{"formula": "RhPt", "sg": "P4/nmm, #129", "case": "(110)-oriented surface, 7.7 Å film", "xc": "r2SCAN+SOC", "density of states within about 0.2 eV of the Fermi energy [states/eV per atom]": 1.548}
{"formula": "Ir3Pt", "sg": "R-3m, #166", "case": "(11-20)-oriented surface, 6.8 Å film", "xc": "DFT (r2SCAN)", "density of states within about 0.2 eV of the Fermi energy [states/eV per atom]": 1.325}